DFT results

Task: estimate the HSE06 ΔSCF on r2SCAN+rVV10 geometries result for an O atom (in C8H18HfO2; bonded to C and Hf, and to Hf of the surface) of the adsorbed product of the step O-H* + O-Hf(OtBu)3* → (O)2Hf(OtBu)2* + tBuOH (earlier: Hf(OtBu)4 binds at O-H and loses OtBu as tBuOH) on hydroxylated monoclinic HfO2(-111), with 2.3 terminal OH and 2.3 bridging OH per nm² (coverage 0.76 per nm²) (remark: its lab check passed, but had no case like this; the product may have lower forms).
Answer: O 1s core-level binding energy (CLBE, from the surface's pre-adsorption vacuum level, aligned to one measured peak) 535.97 eV and XPS chemical shift of O 1s from the substrate component 0.77 eV

Task: estimate the PBEsol ΔSCF on r2SCAN+rVV10 geometries result for a surface O atom (bonded to H and Si, and to Ta of the adsorbate; donating an H bond to O; 0.2 Å below the adsorbate-free surface's top heavy atom) beside intact adsorbed TaBr5 on (101) face of alpha-cristobalite SiO2 carrying 4.9 hydroxyls per square nanometre as single silanols (adsorbate coverage of 0.61 per nm²) (remark: its lab check passed, but had no case like this).
Answer: O 1s core-level binding energy (CLBE, from the surface's pre-adsorption vacuum level, aligned to one measured peak) 538.95 eV and XPS chemical shift of O 1s from the substrate component 1.01 eV